Simulation summary

PBE+D3(BJ) run on copper monoxide (#194), at a pressure of 3 GPa (remark: doubtful) finished: mean density of states in a window of roughly ±0.4 eV centred on E_F = 0.942 states/eV per atom
PET-OMAD-S (machine-learned potential) run on ordered Ge0.75Si0.25 (#156) (remark: without LO-TO splitting) finished: highest phonon wavenumber at q = 0 (without LO–TO splitting) = 389 cm^-1
MACE-MPA-0 (machine-learned potential) run on Cd6Se5Te (R3) finished: Hill shear modulus = 13.27 GPa, Hill-averaged Young's modulus = 35.66 GPa, elastic stiffness c11 = 56.82 GPa, elastic stiffness c12 = 31.95 GPa, elastic stiffness c13 = 24.70 GPa, elastic stiffness c33 = 66.23 GPa
GGA-PBE run on Cd2SSe (P63mc), on the lattice of Hg2SSe (remark: without LO-TO splitting) finished: highest phonon wavenumber at q = 0 (without LO–TO splitting) = 265 cm^-1
r²SCAN run on L12 Au3Ag (Pm-3m) finished: cell volume per atom = 17.4 Å³/atom
SCAN run on anatase titanium(IV) oxide finished: harmonic mean of the directional hole effective masses = 1.455 m_e; vs measured: hole mass 0.8 m_e (anatase, 298 K)
GGA-PBEsol run on lanthanum metaborate (#15), -1.2% equibiaxial strain in (001) finished: largest O–ligand distance in the first coordination shell = 1.488 Å, lattice strain Δd/d_0 of the (001) planes = 1.207 %
optB88-vdW run on ordered Cd0.5Zn0.5O (#141) (remark: doubtful) finished: mean density of states in a window of roughly ±0.2 eV centred on E_F = 0.013 states/eV per atom